First-principles data

Within r2SCAN, an O atom (bonded to 3 Ga; 2.88 Å from the defect) at an O vacancy holding one H (charge +1; as H on metal; the missing O was bonded to 2 Ga and 2 Zn; nearest metals Ga at 1.8 Å, Zn at 2.1 Å, Ga at 2.4 Å, Zn at 2.6 Å and Ga at 3.4 Å) in amorphous Ga-Zn mixed oxide with a molar Ga-to-Zn ratio of 2:1 (remark: not checked against measurements; a learned potential made the glass; without the cell's charged background, about 0.2 eV higher per unit of positive charge; with the core hole its sign may differ) is found to have an initial-state O 1s binding-energy shift (relative to its element's mean in the defect-free film) of 0.65 eV and an initial-state O 1s binding-energy shift (relative to the same atom without the defect) of 0.23 eV.

An O atom (bonded to 2 In and 1 Ga; 2.62 Å from the defect) at interstitial H (charge -1; as H on metal; nearest metals In at 1.9 Å, Zn at 1.9 Å, In at 2.3 Å, Ga at 3.1 Å and In at 3.3 Å) in amorphous InGaZnO4 of low density (4.75 g/cm³) was studied in r2SCAN (remark: not checked against measurements; a learned potential made the glass; usually not the lowest form at this charge; includes a lasting rearrangement of the glass; without the cell's charged background, about 0.2 eV higher per unit of positive charge; with the core hole its sign may differ), where its initial-state O 1s binding-energy shift (relative to its element's mean in the defect-free film) equals -0.51 eV and its initial-state O 1s binding-energy shift (relative to the same atom without the defect) equals -0.18 eV.

An O atom (bonded to 1 Ga and 3 Zn; 3.43 Å from the defect) at an O vacancy (charge 0; the missing O was bonded to 1 In, 1 Ga and 2 Zn; nearest metals Ga at 1.7 Å, Zn at 1.7 Å, In at 1.8 Å, Zn at 2.3 Å and In at 3.4 Å) in amorphous In-Ga-Zn oxide (In:Ga:Zn = 1:1:2) was studied in r2SCAN (remark: not checked against measurements; a learned potential made the glass; with the core hole its sign may differ), where its initial-state O 1s binding-energy shift (relative to its element's mean in the defect-free film) equals 0.05 eV and its initial-state O 1s binding-energy shift (relative to the same atom without the defect) equals -0.13 eV.

An O atom (bonded to 3 In and 1 Zn; 3.65 Å from the defect) at interstitial H (charge -1; as a hydroxyl; nearest metals Zn at 2.3 Å, In at 2.5 Å, In at 2.6 Å, In at 2.8 Å and In at 2.8 Å) in amorphous In-Zn oxide (In:Zn = 1:1) was studied in r2SCAN (remark: not checked against measurements; a learned potential made the glass; metals trap two of the electrons, and in HSE06 such forms are almost never as stable as charge +1; includes a lasting rearrangement of the glass; without the cell's charged background, about 0.2 eV higher per unit of positive charge; with the core hole its sign may differ), where its initial-state O 1s binding-energy shift (relative to its element's mean in the defect-free film) equals -0.01 eV and its initial-state O 1s binding-energy shift (relative to the same atom without the defect) equals -0.16 eV.